Mg<sub>2</sub>Cd<sub>2</sub>Zn<sub>3</sub>Se<sub>7</sub> (R3m, #160) / SevenNet-0+D3(BJ) (machine-learned potential) / G<sub>VRH</sub> 15.48 GPa / Hill-averaged Young's modulus 42.40 GPa / single-crystal elastic constant C11 78.07 GPa / single-crystal elastic constant C12 42.32 GPa / single-crystal elastic constant C13 38.77 GPa / single-crystal elastic constant C33 92.01 GPa
SrCaSn<sub>2</sub>O<sub>6</sub> (P4/mmm, #123) / SevenNet-0 (machine-learned potential) / G<sub>VRH</sub> 78.56 GPa / Hill-averaged Young's modulus 199.2 GPa / single-crystal elastic constant C11 271.8 GPa / single-crystal elastic constant C12 80.39 GPa / single-crystal elastic constant C13 77.01 GPa / single-crystal elastic constant C33 273.2 GPa
La<sub>2</sub>Ag<sub>17</sub> (R-3m, #166) / PET-OMat-S (machine-learned potential) / G<sub>VRH</sub> 19.62 GPa / Hill-averaged Young's modulus 54.14 GPa / single-crystal elastic constant C11 104.7 GPa / single-crystal elastic constant C12 63.63 GPa / single-crystal elastic constant C13 54.53 GPa / single-crystal elastic constant C33 119.7 GPa
MgZnSn<sub>2</sub>O<sub>6</sub> (R3, #146) / rigid-ion Morse (force field) / G<sub>VRH</sub> 64.36 GPa / Hill-averaged Young's modulus 168.8 GPa / single-crystal elastic constant C11 288.3 GPa / single-crystal elastic constant C12 115.1 GPa / single-crystal elastic constant C13 81.45 GPa / single-crystal elastic constant C33 228.0 GPa
NiAgCu<sub>2</sub> (P4mm, #99) / SevenNet-0 (machine-learned potential) / G<sub>VRH</sub> 30.12 GPa / Hill-averaged Young's modulus 84.24 GPa / single-crystal elastic constant C11 182.4 GPa / single-crystal elastic constant C12 109.1 GPa / single-crystal elastic constant C13 131.5 GPa / single-crystal elastic constant C33 140.6 GPa
BaCaHf<sub>2</sub>O<sub>6</sub> (P4/mmm, #123) / MACE-MPA-0 (machine-learned potential) / G<sub>VRH</sub> 86.72 GPa / Hill-averaged Young's modulus 221.2 GPa / single-crystal elastic constant C11 319.4 GPa / single-crystal elastic constant C12 92.03 GPa / single-crystal elastic constant C13 83.23 GPa / single-crystal elastic constant C33 320.4 GPa
Zr<sub>4</sub>MgAlC<sub>2</sub> (P-6m2, #187) / PET-OMat-S (machine-learned potential) / G<sub>VRH</sub> 56.15 GPa / Hill-averaged Young's modulus 141.0 GPa / single-crystal elastic constant C11 208.4 GPa / single-crystal elastic constant C12 61.53 GPa / single-crystal elastic constant C13 39.14 GPa / single-crystal elastic constant C33 174.3 GPa
cubic BaSnO<sub>3</sub> (Pm-3m, #221), starting symmetry: Pmmm / PBE (remark: doubtful) / G<sub>VRH</sub> 86.28 GPa / Hill-averaged Young's modulus 208.5 GPa / single-crystal elastic constant C11 226.0 GPa / single-crystal elastic constant C12 65.69 GPa / single-crystal elastic constant C44 90.63 GPa / Hill-averaged Poisson ratio 0.208; vs measured: shear modulus 99.9 GPa (cubic, ceramic, 298 K, about 95% dense), Young's modulus 244 GPa (ceramic, 298 K, 95% dense), Poisson's ratio 0.22 (cubic, ceramic, 298 K, about 95% dense, derived from measured E and G)